First-principles data

Q: What does r2SCAN+rVV10 give for Br2Rb5Sb2 (Cmce)?
A: The Br 4p orbital occupancy per atom is 5.8 and the occupied Br 4p band center relative to the Fermi level is -4.05 eV.

Task: estimate the r2SCAN+rVV10 result for C9H18N4O2 (P-1).
Answer: N 2p orbital occupancy per atom 3.8 and occupied N 2p band center relative to the valence band maximum -4.84 eV

Task: estimate the r2SCAN+rVV10 result for C15H15ClCuN3 (Cmc21).
Answer: C 2p orbital occupancy per atom 2.5, occupied C 2p band center relative to the valence band maximum -5.69 eV, Cl 3p orbital occupancy per atom 5.7 and occupied Cl 3p band center relative to the valence band maximum -2.44 eV

Q: What does r2SCAN+rVV10 give for C22H30MnN12O8 (P-1)?
A: The N 2p orbital occupancy per atom is 3.0, the occupied N 2p band center relative to the valence band maximum is -5.58 eV, the H 1s orbital occupancy per atom is 0.5 and the occupied H 1s band center relative to the valence band maximum is -7.11 eV.

Task: estimate the r²SCAN result for Ac2GeMgO6 (P4/mmm).
Answer: Ac 6d orbital occupancy per atom 1.1, occupied Ac 6d band center relative to the valence band maximum -2.49 eV, Ac 5f orbital occupancy per atom 0.4, occupied Ac 5f band center relative to the valence band maximum -2.13 eV, Ge 4s orbital occupancy per atom 0.5 and occupied Ge 4s band center relative to the valence band maximum -7.54 eV

Task: estimate the r²SCAN result for As3PSi2Zn2 (C2).
Answer: Zn 3d orbital occupancy per atom 10, occupied Zn 3d band center relative to the valence band maximum -6.94 eV, Si 3p orbital occupancy per atom 2.4, As 4s orbital occupancy per atom 1.6, occupied As 4s band center relative to the valence band maximum -11.02 eV and As 4p orbital occupancy per atom 4.0

Q: What does r²SCAN give for Ag4Cl8LiNa3 (R-3m)?
A: The Ag 4d orbital occupancy per atom is 9.9, the occupied Ag 4d band center relative to the valence band maximum is -1.56 eV, the Cl 3p orbital occupancy per atom is 5.7 and the occupied Cl 3p band center relative to the valence band maximum is -2.60 eV.

Task: estimate the r2SCAN+rVV10 result for Cl4RbTl3 (Cmmm).
Answer: Rb 4p orbital occupancy per atom 6.0, occupied Rb 4p band center relative to the valence band maximum -9.68 eV, Tl 6s orbital occupancy per atom 1.9, occupied Tl 6s band center relative to the valence band maximum -3.57 eV, Tl 6p orbital occupancy per atom 0.7 and Cl 3p orbital occupancy per atom 5.5